compound & case & theory & remark & result \\
\hline
bare (100) surface of TiC & ordered monolayer of the carboxylic acid C5H10O2 (R-COOH → RCOO* + ½ H2, R = butyl), 5.36 molecules per nm², 1 per cell & r2SCAN+rVV10 on rev-vdW-DF2 geometries & this kind of calculation missed its lab check; such changes were mostly too negative & change in work function on coating -0.34 eV \\
clean Mo(110) & ordered monolayer of the thiol C11H25NS (R-SH → RS* + ½ H2, R = 11-aminoundecyl), 3.58 molecules per nm², 1 per cell & optB88-vdW on rev-vdW-DF2 geometries & this kind of calculation missed its lab check; such changes were mostly too negative; noisy by about 0.05 eV & change in work function on coating -2.36 eV \\
clean Al(111) & ordered monolayer of the phosphonic acid C12H27O3P (R-PO(OH)2 → RPO3* + H2, R = dodecyl), 3.63 molecules per nm², 1 per cell & r2SCAN+rVV10 on rev-vdW-DF2 geometries & this kind of calculation missed its lab check; such changes were mostly too negative; a thicker slab binds a little more weakly & change in work function on coating -1.25 eV \\
β-Ga$_2$O$_3$, clean (010) surface & ordered monolayer of the alcohol C10H5F17O (R-OH → RO* + H*, R = 1H,1H,2H,2H-perfluorodecyl, H* on a surface anion), 2.91 molecules per nm², 2 per cell & r2SCAN+rVV10 on rev-vdW-DF2 geometries & this kind of calculation missed its lab check; such changes were mostly too negative & change in work function on coating (the step in the vacuum level, with no band bending) -0.15 eV \\
clean Cu(110) & ordered monolayer of the carboxylic acid C19H38O2 (R-COOH → RCOO* + ½ H2, R = octadecyl), 3.72 molecules per nm², 1 per cell & BEEF-vdW on rev-vdW-DF2 geometries & this kind of calculation missed its lab check; such changes were mostly too negative; a thicker slab binds a little more weakly & change in work function on coating -0.14 eV \\
pristine ($\bar{1}$11) facet of monoclinic-phase ZrO$_2$ & ordered monolayer of the sulfonic acid C4H10O3S (R-SO3H → RSO3* + H*, R = butyl, H* on a surface anion), 2.25 molecules per nm², 1 per cell & r2SCAN+rVV10 on rev-vdW-DF2 geometries & this kind of calculation missed its lab check; such changes were mostly too negative & change in work function on coating (the step in the vacuum level, with no band bending) -1.25 eV \\
bare Pt(111) & ordered monolayer of the amine C8H19N (R-NH2 → RNH2*, R = octyl), 3.75 molecules per nm², 1 per cell & rev-vdW-DF2 & this kind of calculation missed its lab check; such changes were mostly too negative & change in work function on coating -3.16 eV \\
clean Au(111) & ordered monolayer of the phosphonic acid C12H24F3O3P (R-PO(OH)2 → RPO3H* + ½ H2, R = 12,12,12-trifluorododecyl), 3.92 molecules per nm², 2 per cell & r2SCAN+rVV10 on rev-vdW-DF2 geometries & this kind of calculation missed its lab check; such changes were mostly too negative; without the herringbone reconstruction & change in work function on coating 0.65 eV \\
bare θ-TaN(0001), Ta termination & ordered monolayer of the thiol C12H26S (R-SH → RS* + ½ H2, R = dodecyl), 4.48 molecules per nm², 1 per cell & optB88-vdW on rev-vdW-DF2 geometries & this kind of calculation missed its lab check; such changes were mostly too negative; noisy by about 0.05 eV & change in work function on coating -1.96 eV \\
bare Rh(111) & ordered monolayer of the phosphonic acid C4H11O3P (R-PO(OH)2 → RPO3H* + ½ H2, R = butyl), 4.02 molecules per nm², 1 per cell & rev-vdW-DF2 & this kind of calculation missed its lab check; such changes were mostly too negative & change in work function on coating -1.67 eV \\
bare wurtzite ZnO(10-10) & ordered monolayer of the amine C10H6F17N (R-NH2 → RNH2*, R = 1H,1H,2H,2H-perfluorodecyl), 1.99 molecules per nm², 1 per cell & rev-vdW-DF2 & this kind of calculation missed its lab check; such changes were mostly too negative & change in work function on coating (the step in the vacuum level, with no band bending) -1.16 eV \\
bare (10$\bar{1}$0) surface of GaN & ordered monolayer of the phosphonic acid C12H27O3P (R-PO(OH)2 → RPO3H* + H*, R = dodecyl, H* on a surface anion), 3.04 molecules per nm², 1 per cell & BEEF-vdW on rev-vdW-DF2 geometries & this kind of calculation missed its lab check; such changes were mostly too negative; protons moved, so the layer isn't quite the equation's product & change in work function on coating (the step in the vacuum level, with no band bending) 0.65 eV \\